First-principles data

Crystal, Space group, Functional, Result
cubic PtFeNiAl, F-43m, PBE, formation energy -0.44 eV/atom
monoclinic ordered Ba0.5Ca0.5TiO3, Pm, PBE0+D3(BJ), calculated band gap 4.42 eV